Relaxed structures from a DFT study of Nb on Si's site at the C core of the Frank partial of vacancy type in SiC (P63mc)

They can include metastable forms and reference structures, such as a clean host or a free molecule. Learned potentials proposed many of the starting structures, and made any amorphous part.

The defect in the dipole's cell (C360NbSi359, charge +1), relaxed in r2SCAN:
720
Lattice="15.9459 -19.0004 0.0069 16.0182 19.0004 0.1043 0 0 12.3107" pbc="T T T"
Si 21.262 -10.873 0.045
C 15.936 -9.072 0.032
C 14.197 -6.488 0.048
C 21.252 -8.989 0.053
Si 19.472 -8.429 0.05
C 19.481 -6.543 0.071
Si 15.983 -5.929 0.067
Si 21.236 -5.862 0.075
C 16.031 -4.059 0.101
C 21.253 -3.997 0.094
C 10.712 -3.714 0.06
Si 17.796 -3.437 0.108
Si 12.554 -3.341 0.097
C 17.873 -1.564 0.147
Si 21.358 -0.913 0.15
C 8.991 2.879 0.117
Si 10.746 3.758 0.146
Si 21.248 3.989 0.146
Si 16.034 4.056 0.149
C 10.691 5.611 0.113
Si 7.12 5.77 0.065
C 21.275 5.85 0.107
C 16.01 5.929 0.121
Si 12.463 6.38 0.116
Si 17.771 6.57 0.114
C 7.126 7.667 0.064
C 12.469 8.256 0.095
C 17.768 8.462 0.091
Si 10.663 8.689 0.085
Si 15.992 9.077 0.091
C 10.664 10.568 0.065
C 12.694 -1.514 0.177
Si 10.987 -0.879 0.213
Si 16.134 -0.936 0.156
C 16.124 0.929 0.187
Si 14.391 1.55 0.198
Si 19.539 1.551 0.219
C 14.293 3.409 0.156
C 19.492 3.421 0.154
C 11.052 0.914 0.272
C 21.275 0.916 0.302
Si 9.251 1.045 0.331
Nb 6.433 0.312 1.082
C 25.258 0.461 1.347
C 8 -3.343 1.415
Si 4.444 -2.336 1.44
C 4.433 -0.406 1.412
Si 0.78 0.326 1.439
C 16.782 -16.751 1.478
C 18.617 -14.194 1.528
C 13.232 -14.037 1.504
Si 15.029 -13.486 1.518
C 15.042 -11.569 1.546
C 9.731 -11.1 1.52
Si 13.285 -10.823 1.538
C 7.945 -8.392 1.503
Si 11.515 -8.151 1.539
C 6.165 -5.685 1.482
Si 7.973 -5.25 1.467
C 2.62 -2.92 1.454
Si 24.228 -1.102 1.54
C 30.891 -0.306 1.543
Si 27.184 0.532 1.482
C 6.365 2.451 1.518
Si 2.659 2.886 1.484
Si 20.398 -13.496 1.558
C 20.4 -11.575 1.578
Si 18.604 -10.988 1.565
C 18.597 -9.091 1.583
C 13.266 -8.931 1.555
C 23.925 -8.741 1.602
Si 16.829 -8.454 1.578
Si 22.118 -8.299 1.598
C 16.844 -6.566 1.603
C 22.118 -6.433 1.611
C 11.521 -6.268 1.555
Si 18.61 -5.934 1.613
Si 13.342 -5.835 1.589
Si 23.866 -5.707 1.601
C 18.647 -4.062 1.641
C 13.398 -3.984 1.633
C 23.844 -3.888 1.598
Si 15.184 -3.419 1.646
Si 20.397 -3.402 1.641
Si 9.818 -3.027 1.598
Si 25.498 -2.974 1.593
C 29.11 -2.933 1.569
C 27.365 2.521 1.566
Si 29.185 3.027 1.58
Si 8.052 3.374 1.634
Si 23.877 3.799 1.578
C 8.041 5.256 1.618
C 23.932 5.646 1.59
Si 25.753 6.002 1.603
Si 9.785 6.117 1.645
Si 20.415 6.505 1.643
C 9.8 7.993 1.627
Si 7.983 8.385 1.607
C 15.123 8.422 1.634
C 20.417 8.388 1.623
Si 23.994 8.718 1.61
Si 13.331 8.944 1.63
Si 18.655 9.073 1.626
C 13.32 10.842 1.609
C 18.641 10.972 1.608
Si 11.511 11.302 1.603
Si 22.201 11.404 1.605
Si 16.856 11.628 1.606
C 11.496 13.216 1.59
C 16.838 13.549 1.587
Si 13.217 14.088 1.583
Si 18.632 14.16 1.582
Si 14.969 16.754 1.56
C 15.276 -1.554 1.692
C 20.491 -1.542 1.682
Si 13.55 -0.917 1.714
Si 18.732 -0.937 1.691
C 13.563 0.925 1.745
C 18.695 0.928 1.748
Si 16.959 1.562 1.726
C 11.678 3.322 1.698
C 16.895 3.438 1.691
C 22.092 3.359 1.689
Si 13.413 3.992 1.69
Si 18.642 4.055 1.688
C 13.372 5.842 1.66
C 18.64 5.93 1.657
Si 15.127 6.537 1.656
C 9.918 -1.181 1.761
Si 11.827 1.509 1.794
Si 22.167 1.514 1.88
C 8.704 -0.092 2.006
C 7.28 -0.647 2.636
Si 24.478 1.275 2.833
Si 7.179 -2.584 2.928
Si 3.528 0.303 2.949
C 14.039 -16.691 3.01
Si 15.869 -16.095 3.022
Si 12.381 -13.298 3.048
Si 8.849 -7.86 3.043
C 8.835 -5.96 3.023
Si 5.308 -4.97 3.017
C 5.341 -3.022 2.984
C 1.696 -0.325 2.974
C 28.058 -0.269 3.044
C 3.584 2.243 3.012
C 15.912 -14.171 3.053
Si 17.709 -13.55 3.07
C 17.717 -11.632 3.098
C 12.384 -11.384 3.073
Si 15.941 -10.967 3.09
Si 21.262 -10.873 3.127
Si 10.637 -10.572 3.062
C 15.935 -9.072 3.11
C 21.251 -8.989 3.132
C 10.601 -8.681 3.072
Si 14.178 -8.366 3.101
Si 19.472 -8.429 3.128
Si 24.799 -8.035 3.142
C 14.197 -6.488 3.126
C 19.481 -6.543 3.149
C 24.8 -6.166 3.14
Si 15.983 -5.929 3.144
Si 10.662 -5.578 3.093
Si 26.522 -5.266 3.136
C 10.706 -3.708 3.138
Si 22.992 -3.314 3.137
C 26.494 -3.336 3.13
Si 28.157 -2.333 3.103
C 23.155 -1.418 3.111
Si 29.955 0.356 3.08
Si 5.39 2.964 3.055
C 24.697 3.093 3.096
Si 26.542 3.325 3.114
C 5.373 4.907 3.097
C 26.601 5.247 3.138
Si 7.117 5.768 3.149
Si 23.074 6.327 3.14
C 7.126 7.667 3.145
C 23.076 8.201 3.147
C 10.664 10.567 3.144
C 21.303 10.841 3.146
C 15.974 10.979 3.149
Si 14.174 11.552 3.144
Si 19.536 11.577 3.145
C 14.146 13.493 3.125
C 19.524 13.498 3.125
Si 15.926 14.184 3.122
C 15.899 16.115 3.102
Si 17.719 16.745 3.094
Si 21.236 -5.862 3.153
C 16.031 -4.059 3.178
C 21.254 -3.997 3.172
Si 17.796 -3.436 3.185
Si 12.548 -3.339 3.174
C 17.872 -1.564 3.224
C 12.674 -1.511 3.247
Si 16.133 -0.935 3.232
Si 21.359 -0.913 3.227
C 8.981 2.874 3.19
C 14.293 3.409 3.233
C 19.492 3.421 3.231
Si 10.735 3.755 3.224
Si 21.249 3.989 3.224
Si 16.033 4.056 3.226
C 10.689 5.61 3.19
C 21.275 5.849 3.184
C 16.01 5.929 3.199
Si 12.461 6.379 3.194
Si 17.771 6.569 3.192
C 12.469 8.255 3.173
C 17.768 8.462 3.169
Si 10.662 8.689 3.165
Si 21.32 8.95 3.158
Si 15.992 9.077 3.169
Si 10.96 -0.877 3.291
C 11.015 0.912 3.344
C 16.123 0.93 3.264
Si 14.388 1.55 3.274
Si 19.54 1.551 3.296
C 21.276 0.916 3.38
Si 9.199 1.031 3.444
Si 6.284 0.258 4.327
C 4.464 -0.36 4.447
C 25.258 0.461 4.425
Si 7.971 -5.248 4.548
C 7.998 -3.344 4.497
C 2.623 -2.905 4.53
Si 4.446 -2.317 4.511
Si 0.772 0.325 4.519
C 16.778 -16.751 4.557
C 18.614 -14.195 4.606
C 13.232 -14.037 4.582
Si 15.029 -13.486 4.596
Si 20.397 -13.497 4.639
C 15.041 -11.569 4.623
C 9.731 -11.101 4.597
Si 18.604 -10.988 4.645
Si 13.285 -10.823 4.616
C 13.266 -8.93 4.633
C 7.945 -8.392 4.581
Si 11.515 -8.15 4.616
C 11.521 -6.266 4.632
C 6.164 -5.685 4.561
C 29.108 -2.933 4.648
Si 24.228 -1.102 4.618
C 30.885 -0.306 4.624
Si 27.184 0.532 4.56
C 6.334 2.298 4.565
C 27.365 2.521 4.644
Si 2.655 2.884 4.559
Si 14.967 16.754 4.638
C 20.398 -11.575 4.66
C 18.597 -9.091 4.661
C 23.925 -8.742 4.681
Si 16.829 -8.454 4.655
Si 22.118 -8.3 4.676
C 16.845 -6.566 4.68
C 22.118 -6.433 4.689
Si 18.611 -5.934 4.691
Si 13.341 -5.833 4.666
Si 23.866 -5.707 4.679
C 18.647 -4.062 4.718
C 13.397 -3.983 4.708
C 23.844 -3.888 4.676
Si 15.183 -3.418 4.721
Si 20.397 -3.403 4.719
Si 9.816 -3.02 4.683
Si 25.498 -2.974 4.671
Si 29.185 3.027 4.658
Si 8.034 3.318 4.709
Si 23.877 3.799 4.656
C 8.027 5.225 4.696
C 23.932 5.645 4.668
C 13.371 5.84 4.737
C 18.64 5.93 4.735
Si 25.753 6.001 4.681
Si 9.778 6.104 4.722
Si 15.126 6.536 4.734
Si 20.415 6.505 4.721
C 9.797 7.985 4.705
Si 7.983 8.383 4.686
C 15.123 8.422 4.712
C 20.417 8.388 4.701
Si 23.994 8.718 4.688
Si 13.33 8.943 4.709
Si 18.654 9.073 4.705
C 13.319 10.842 4.687
C 18.64 10.972 4.687
Si 11.511 11.302 4.681
Si 22.201 11.404 4.684
Si 16.857 11.63 4.684
C 11.496 13.216 4.669
C 16.839 13.553 4.664
Si 13.216 14.088 4.661
Si 18.635 14.167 4.66
C 15.271 -1.553 4.766
C 20.491 -1.543 4.759
Si 13.543 -0.917 4.787
Si 18.732 -0.936 4.767
C 13.556 0.925 4.817
C 18.695 0.928 4.824
Si 16.959 1.562 4.802
C 11.675 3.318 4.771
C 16.895 3.438 4.768
C 22.092 3.359 4.767
Si 13.41 3.99 4.766
Si 18.642 4.055 4.766
C 9.934 -1.182 4.862
Si 11.816 1.503 4.862
Si 22.167 1.514 4.958
C 8.748 -0.069 5.096
C 7.269 -0.558 5.659
Si 24.478 1.275 5.911
Si 7.174 -2.519 5.979
C 1.709 -0.325 6.046
Si 3.545 0.308 6.018
C 14.039 -16.691 6.089
Si 15.869 -16.095 6.101
C 15.911 -14.171 6.132
Si 17.708 -13.551 6.148
Si 12.381 -13.298 6.125
Si 10.637 -10.572 6.139
C 10.601 -8.68 6.149
Si 8.849 -7.859 6.121
C 8.836 -5.959 6.1
Si 5.311 -4.957 6.091
C 5.343 -3.007 6.055
C 28.058 -0.269 6.123
C 3.579 2.24 6.09
Si 5.391 2.921 6.118
C 17.716 -11.634 6.176
C 12.384 -11.384 6.15
Si 15.941 -10.967 6.168
Si 21.263 -10.876 6.204
C 15.936 -9.073 6.187
C 21.253 -8.991 6.21
Si 14.179 -8.366 6.178
Si 19.473 -8.43 6.206
Si 24.799 -8.036 6.22
C 14.197 -6.488 6.202
C 19.481 -6.544 6.227
C 24.801 -6.167 6.218
Si 15.983 -5.929 6.221
Si 21.236 -5.862 6.23
Si 10.664 -5.578 6.17
Si 26.522 -5.266 6.214
C 21.253 -3.997 6.249
C 10.71 -3.711 6.215
Si 22.991 -3.314 6.214
C 26.493 -3.336 6.208
Si 28.157 -2.333 6.182
C 23.155 -1.418 6.188
Si 29.954 0.356 6.159
C 24.697 3.093 6.174
Si 26.542 3.324 6.192
C 5.379 4.878 6.164
C 26.601 5.247 6.216
Si 7.116 5.754 6.224
Si 23.074 6.326 6.218
C 7.126 7.659 6.221
C 23.076 8.201 6.225
C 17.768 8.462 6.247
Si 10.661 8.685 6.242
Si 21.32 8.951 6.236
Si 15.992 9.077 6.247
C 10.664 10.565 6.222
C 21.303 10.842 6.225
C 15.974 10.98 6.227
Si 14.175 11.553 6.222
Si 19.537 11.581 6.222
C 14.147 13.494 6.203
C 19.528 13.503 6.202
Si 15.927 14.186 6.2
C 15.901 16.116 6.18
Si 17.722 16.748 6.172
C 16.032 -4.059 6.254
Si 17.796 -3.437 6.262
Si 12.551 -3.339 6.251
C 17.872 -1.564 6.3
C 12.687 -1.512 6.329
Si 16.133 -0.935 6.306
Si 21.358 -0.913 6.305
C 16.122 0.93 6.338
Si 14.388 1.55 6.347
C 8.984 2.867 6.269
C 14.292 3.409 6.309
C 19.492 3.421 6.309
Si 10.734 3.75 6.3
Si 21.248 3.988 6.301
Si 16.033 4.056 6.303
C 10.688 5.606 6.267
C 21.275 5.849 6.262
C 16.01 5.929 6.276
Si 12.459 6.377 6.271
Si 17.771 6.569 6.27
C 12.468 8.254 6.251
Si 10.977 -0.874 6.372
C 11.036 0.915 6.429
Si 19.539 1.551 6.374
C 21.275 0.916 6.457
Si 9.219 1.027 6.527
Si 6.34 0.24 7.372
C 4.488 -0.356 7.516
C 25.258 0.461 7.503
C 16.781 -16.752 7.635
C 6.167 -5.678 7.636
Si 7.972 -5.234 7.618
C 8.001 -3.322 7.559
C 2.628 -2.903 7.608
Si 4.454 -2.31 7.583
Si 0.783 0.325 7.594
Si 27.184 0.532 7.638
C 6.345 2.289 7.644
Si 2.658 2.882 7.637
C 18.616 -14.198 7.684
C 13.232 -14.037 7.66
Si 15.029 -13.486 7.674
Si 20.403 -13.512 7.71
C 15.041 -11.569 7.701
C 20.401 -11.585 7.734
C 9.73 -11.1 7.675
Si 18.606 -10.992 7.721
Si 13.285 -10.823 7.693
C 18.598 -9.094 7.738
C 13.267 -8.931 7.71
Si 16.83 -8.455 7.733
C 7.945 -8.392 7.658
Si 11.516 -8.151 7.693
C 11.523 -6.269 7.708
Si 13.343 -5.835 7.742
Si 25.497 -2.974 7.749
C 29.11 -2.933 7.726
Si 24.227 -1.102 7.695
C 30.892 -0.306 7.702
C 27.365 2.521 7.722
Si 29.185 3.027 7.736
Si 23.877 3.799 7.734
C 23.932 5.645 7.745
C 11.497 13.216 7.746
C 16.842 13.555 7.742
Si 13.217 14.089 7.739
Si 18.638 14.17 7.737
Si 14.97 16.755 7.716
C 23.925 -8.744 7.757
Si 22.119 -8.3 7.753
C 16.845 -6.566 7.757
C 22.119 -6.434 7.766
Si 18.611 -5.934 7.768
Si 23.866 -5.707 7.757
C 18.646 -4.062 7.795
C 13.401 -3.985 7.784
C 23.844 -3.888 7.754
Si 15.186 -3.419 7.798
Si 20.397 -3.403 7.796
Si 9.821 -3.018 7.757
C 15.281 -1.555 7.843
C 20.49 -1.543 7.837
Si 18.731 -0.937 7.844
Si 8.036 3.314 7.783
C 11.679 3.321 7.849
C 16.894 3.437 7.845
C 22.092 3.359 7.845
Si 13.413 3.991 7.843
Si 18.641 4.054 7.843
C 8.028 5.221 7.774
C 13.372 5.841 7.814
C 18.64 5.93 7.812
Si 25.753 6.002 7.759
Si 9.778 6.102 7.798
Si 15.127 6.537 7.811
Si 20.414 6.506 7.799
C 9.797 7.983 7.783
Si 7.983 8.38 7.761
C 15.123 8.422 7.79
C 20.417 8.388 7.779
Si 23.993 8.718 7.765
Si 13.33 8.943 7.786
Si 18.655 9.074 7.782
C 13.32 10.842 7.764
C 18.641 10.974 7.765
Si 11.511 11.301 7.758
Si 22.203 11.408 7.76
Si 16.858 11.632 7.761
C 9.952 -1.184 7.943
Si 13.558 -0.917 7.862
C 13.57 0.925 7.895
C 18.694 0.927 7.901
Si 11.835 1.508 7.937
Si 16.958 1.561 7.878
Si 22.166 1.514 8.035
C 8.762 -0.082 8.179
C 7.293 -0.569 8.732
Si 24.477 1.275 8.989
C 5.35 -3.005 9.131
Si 7.185 -2.526 9.053
C 1.723 -0.324 9.124
Si 3.566 0.309 9.089
C 14.04 -16.691 9.167
Si 15.87 -16.095 9.178
C 15.912 -14.171 9.209
Si 17.709 -13.552 9.224
Si 12.38 -13.298 9.203
C 12.384 -11.384 9.228
Si 15.941 -10.967 9.245
Si 10.637 -10.572 9.217
C 10.602 -8.68 9.226
Si 8.849 -7.858 9.195
C 8.838 -5.958 9.172
Si 10.667 -5.58 9.245
Si 5.314 -4.956 9.168
C 28.06 -0.269 9.2
Si 29.958 0.357 9.236
C 3.587 2.239 9.169
Si 5.399 2.914 9.192
C 5.383 4.873 9.244
Si 17.728 16.749 9.249
C 17.716 -11.634 9.253
Si 21.264 -10.877 9.278
C 15.936 -9.073 9.265
C 21.253 -8.991 9.286
Si 14.179 -8.367 9.256
Si 19.473 -8.43 9.283
Si 24.8 -8.036 9.297
C 14.197 -6.488 9.28
C 19.481 -6.544 9.304
C 24.801 -6.166 9.295
Si 15.983 -5.929 9.299
Si 21.236 -5.862 9.308
Si 26.522 -5.265 9.291
C 16.032 -4.059 9.333
C 21.253 -3.997 9.327
C 10.718 -3.716 9.288
Si 17.796 -3.437 9.34
Si 12.558 -3.342 9.326
Si 22.991 -3.314 9.292
C 26.494 -3.336 9.285
Si 28.158 -2.332 9.259
C 23.154 -1.418 9.266
C 8.991 2.867 9.347
C 24.697 3.093 9.251
Si 26.542 3.325 9.27
C 26.601 5.247 9.294
C 10.69 5.607 9.345
Si 7.117 5.754 9.299
C 21.275 5.849 9.34
Si 23.074 6.327 9.296
Si 12.461 6.378 9.348
Si 17.771 6.57 9.347
C 7.127 7.658 9.298
C 23.076 8.201 9.303
C 12.469 8.255 9.329
C 17.768 8.462 9.325
Si 10.661 8.686 9.318
Si 21.321 8.952 9.313
Si 15.992 9.078 9.324
C 10.664 10.565 9.299
C 21.304 10.844 9.301
C 15.975 10.981 9.304
Si 14.175 11.553 9.299
Si 19.538 11.582 9.299
C 14.148 13.495 9.281
C 19.53 13.505 9.279
Si 15.929 14.187 9.277
C 15.905 16.118 9.258
C 17.874 -1.564 9.379
C 12.708 -1.516 9.402
Si 11.007 -0.876 9.439
Si 16.135 -0.936 9.386
Si 21.358 -0.913 9.382
C 16.125 0.929 9.418
Si 14.393 1.55 9.427
C 14.293 3.409 9.387
C 19.491 3.421 9.387
Si 10.74 3.752 9.377
Si 21.248 3.988 9.379
Si 16.034 4.056 9.381
C 16.01 5.929 9.354
C 11.058 0.915 9.5
C 21.274 0.916 9.535
Si 19.538 1.551 9.451
Si 9.25 1.033 9.588
Si 6.369 0.232 10.428
C 8.015 -3.34 10.631
C 4.514 -0.357 10.599
C 25.258 0.461 10.58
C 16.785 -16.752 10.713
C 13.232 -14.037 10.737
C 7.946 -8.391 10.735
C 6.169 -5.679 10.713
Si 7.978 -5.245 10.693
C 2.634 -2.901 10.687
Si 4.463 -2.316 10.662
Si 0.788 0.326 10.668
Si 27.184 0.532 10.715
C 6.359 2.293 10.74
Si 2.662 2.883 10.714
C 18.617 -14.196 10.76
Si 15.029 -13.486 10.751
Si 20.399 -13.499 10.781
C 15.042 -11.569 10.779
C 20.399 -11.577 10.808
C 9.731 -11.1 10.752
Si 18.604 -10.989 10.797
Si 13.285 -10.823 10.771
C 18.597 -9.092 10.815
C 13.267 -8.931 10.788
C 23.925 -8.742 10.834
Si 16.829 -8.454 10.811
Si 22.118 -8.3 10.83
Si 11.516 -8.151 10.771
C 16.844 -6.566 10.835
C 22.118 -6.433 10.844
C 11.522 -6.268 10.787
Si 18.61 -5.934 10.846
Si 13.342 -5.835 10.821
Si 23.866 -5.707 10.834
C 23.844 -3.888 10.831
Si 9.836 -3.027 10.826
Si 25.498 -2.974 10.827
C 29.111 -2.932 10.803
Si 24.227 -1.102 10.773
C 30.895 -0.305 10.778
C 27.365 2.521 10.799
Si 29.185 3.027 10.813
Si 23.877 3.799 10.811
C 23.932 5.646 10.823
Si 25.753 6.002 10.836
Si 7.983 8.383 10.838
Si 23.994 8.719 10.843
C 13.32 10.843 10.841
C 18.642 10.974 10.842
Si 11.512 11.302 10.835
Si 22.203 11.408 10.838
Si 16.858 11.631 10.839
C 11.497 13.216 10.823
C 16.843 13.556 10.82
Si 13.217 14.089 10.816
Si 18.64 14.169 10.814
Si 14.972 16.755 10.793
C 18.646 -4.062 10.873
C 13.4 -3.985 10.865
Si 15.186 -3.419 10.878
Si 20.397 -3.403 10.874
C 15.28 -1.555 10.925
C 20.49 -1.543 10.915
Si 13.556 -0.919 10.945
Si 18.732 -0.937 10.923
Si 8.045 3.324 10.861
C 11.681 3.322 10.929
C 16.894 3.438 10.924
C 22.091 3.359 10.922
Si 13.415 3.992 10.922
Si 18.641 4.054 10.921
C 8.03 5.226 10.852
C 13.373 5.842 10.892
C 18.64 5.93 10.89
Si 9.781 6.106 10.876
Si 15.128 6.537 10.889
Si 20.415 6.506 10.876
C 9.798 7.986 10.86
C 15.123 8.422 10.867
C 20.417 8.388 10.856
Si 13.331 8.944 10.863
Si 18.655 9.074 10.859
C 9.996 -1.194 10.996
C 13.572 0.924 10.977
C 18.695 0.927 10.98
Si 11.84 1.51 11.016
Si 16.959 1.561 10.958
Si 22.166 1.514 11.113
C 8.823 -0.114 11.215
C 7.428 -0.623 11.737
Si 7.203 -2.563 12.131
Si 24.478 1.275 12.066
C 14.04 -16.691 12.243
Si 5.315 -4.961 12.246
C 5.355 -3.005 12.212
C 1.721 -0.326 12.202
Si 3.563 0.307 12.172
Si 15.87 -16.095 12.255
C 15.913 -14.171 12.286
Si 17.709 -13.55 12.302
Si 12.381 -13.298 12.28
C 17.717 -11.633 12.33
C 12.384 -11.384 12.305
Si 15.941 -10.967 12.323
Si 10.637 -10.572 12.295
C 10.602 -8.68 12.304
Si 14.179 -8.367 12.334
Si 8.849 -7.859 12.274
C 8.836 -5.959 12.253
Si 10.665 -5.581 12.326
Si 28.158 -2.332 12.336
C 23.155 -1.418 12.344
C 28.06 -0.269 12.277
Si 29.958 0.357 12.312
C 3.595 2.244 12.251
Si 5.395 2.97 12.271
C 24.697 3.093 12.329
Si 26.542 3.325 12.347
C 5.376 4.907 12.314
C 15.904 16.117 12.335
Si 17.728 16.743 12.328
Si 24.799 -8.035 12.374
C 24.8 -6.166 12.372
Si 26.522 -5.265 12.369
Si 22.991 -3.314 12.37
C 26.494 -3.336 12.363
C 26.601 5.247 12.371
Si 23.074 6.327 12.373
C 23.076 8.201 12.38
Si 21.321 8.951 12.39
C 21.304 10.842 12.378
C 15.974 10.98 12.381
Si 14.175 11.553 12.376
Si 19.538 11.58 12.377
C 14.148 13.494 12.358
C 19.53 13.503 12.358
Si 15.928 14.185 12.355
